First-principles data

formula  symmetry  theory  result
Ca4N4Ti  P-1, No. 2  r2SCAN meta-GGA  V_zz(Ti) -3.56 ×10²¹ V/m²; η_Q(Ti) 0.44; abs(C_Q) for Ti 21.2 MHz; maximum titanium nuclear quadrupole resonance (NQR) frequency 4.46 MHz
BGa2LaRu2  P4/mmm, No. 123  r2SCAN meta-GGA  shear modulus 101 GPa; Young modulus 247 GPa; Poisson ratio 0.22; mass per unit volume 8.23 g/cc; bulk modulus under hydrostatic loading 143 GPa; universal anisotropy factor A_U 0.30
AgHf4In5  P4/mmm, No. 123  r2SCAN meta-GGA  per-atom electron population of the occupied Hf(5d) states 3.1; mean energy of the filled hafnium 5d states measured from the Fermi level -1.85 eV; per-atom electron population of the occupied Ag(4d) states 9.8; mean energy of the filled silver 4d states measured from the Fermi level -5.54 eV; per-atom electron population of the occupied In(5s) states 1.0; mean energy of the filled indium 5s states measured from the Fermi level -6.43 eV
C6H11N7O4  P-1, No. 2  r2SCAN+rVV10 shifted to the HSE06 gap  static index of refraction (electronic only) 1.75; electronic dielectric constant 3.06; refractive index at a wavelength of 589 nm 1.79; long-wavelength Δn 0.389; birefringence at 589 nm 0.439; Abbe number 23
CrMn3Se8  R-3m, No. 166  r2SCAN+rVV10  net magnetization 0.94 μB/atom
MgPt3Ti2  Cmmm, No. 65  r2SCAN meta-GGA  N(E_F) with SOC 0.56 per eV per atom; spin-orbit-corrected cohesive energy E_coh 5.34 eV atom⁻¹
C3FLa2NaO9  P-6m2, No. 187  r2SCAN meta-GGA  first-order pressure coefficient of the electronic gap 60.4 meV/GPa; theoretical band-gap deformation potential dE_g/d ln V -5.87 eV; theoretical volume deformation potential of the minimum direct band gap -5.88 eV; bulk modulus under hydrostatic loading 97.2 GPa
Li3O31Ta12  Pm, No. 6  r2SCAN meta-GGA  volume per atom 12.8 Å³/atom
Y2ScZnO  P4/mmm  r2SCAN meta-GGA  plasma energy 3.05 eV; v_F,rms 3.94 ×10⁵ m/s; product of resistivity and mean free path 21.1 ×10⁻¹⁶ Ω m²; plasma frequency along the direction where it is lowest 2.95 eV; maximum plasma energy ħω_p 3.11 eV; electrical resistivity times electron mean free path (ρ·λ) for transport along the best axis 20.7 ×10⁻¹⁶ Ω m²
GePdTe3  C2/m, No. 12  r2SCAN+rVV10  occupied Te 5s band centre relative to the VBM -11.33 eV; per-atom electron population of the occupied Te(5p) states 4.1; occupied Te 5p band centre relative to the VBM -2.89 eV
Al2Si2Sr  Pnma, No. 62  r2SCAN meta-GGA  worst-axis resistivity scaling figure of merit ρ_0 × λ 598 ×10⁻¹⁶ Ω m²
AlKS4Si  I-4, No. 82  r2SCAN+rVV10 shifted to the HSE06 gap  photon energy hν at the 1 per micron onset of direct absorption 5.10 eV; theoretical absorption onset relative to the band gap 0.09 eV; photon energy hν at the 10 per micron onset of direct absorption 5.28 eV; direct optical absorption coefficient α at λ = 589 nm 0.00 per μm; limiting efficiency of a 0.5-micrometre-thick solar cell based on the direct absorption spectrum 0.0 %